## monoclinic Mg<sub>2</sub>PbHg<sub>3</sub>Se<sub>3</sub>Te<sub>3</sub> (Cm, no. 8)
HSE06 hybrid DFT results
remark: without LO-TO splitting
ω<sub>max</sub>(Γ): 270 cm⁻¹

## ZrSn2S4Se2 (Cm), +1.5% biaxial strain in the (010) plane, other dimensions held
HSE06+D3(BJ) results
remark: without LO-TO splitting
ω<sub>max</sub>(Γ): 335 cm⁻¹

## V2IrC (R3m)
PET-OMat-S (machine-learned potential) results
remark: without LO-TO splitting
ω<sub>max</sub>(Γ): 725 cm⁻¹

## monoclinic Pb<sub>2</sub>CdSnSe<sub>4</sub> (P2/m, no. 10)
r2SCAN meta-GGA results
remark: without LO-TO splitting
ω<sub>max</sub>(Γ): 150 cm⁻¹

## beta-bismuth tetratitanate, under uniaxial strain of +0.5% in the [010] direction
r2SCAN meta-GGA results
remark: without LO-TO splitting
ω<sub>max</sub>(Γ): 897 cm⁻¹

## TaW3 (Immm)
PET-OMAD-S (machine-learned potential) results
remark: without LO-TO splitting
ω<sub>max</sub>(Γ): 210 cm⁻¹

## tetragonal Pb<sub>3</sub>GeSe<sub>4</sub> (P4/mmm, no. 123), lattice parameters set to Pb<sub>3</sub>SnSe<sub>4</sub> values
GFN1-xTB (tight binding) results
remark: without LO-TO splitting
ω<sub>max</sub>(Γ): 177 cm⁻¹

## Sc3Al2N5 (R-3m)
HSE06 hybrid DFT results
remark: without LO-TO splitting
ω<sub>max</sub>(Γ): 776 cm⁻¹

## tetragonal MgCd<sub>4</sub>O<sub>5</sub> (I4/m, no. 87), (100) biaxial strain, ε<sub>∥</sub> = +2%, ε<sub>⊥</sub> = 0
SevenNet-0 (machine-learned potential) results
remark: without LO-TO splitting
ω<sub>max</sub>(Γ): 390 cm⁻¹

## tetragonal RbCrSe<sub>2</sub> (I-4m2, no. 119)
HSE06 hybrid DFT results
remark: without LO-TO splitting
ω<sub>max</sub>(Γ): 250 cm⁻¹

## RuNiCuGa (F-43m)
HSE06 hybrid DFT results
remark: without LO-TO splitting
ω<sub>max</sub>(Γ): 244 cm⁻¹

## tetragonal Zr<sub>2</sub>Ti<sub>2</sub>GeSi (P4mm, no. 99)
r2SCAN meta-GGA results
remark: without LO-TO splitting
ω<sub>max</sub>(Γ): 343 cm⁻¹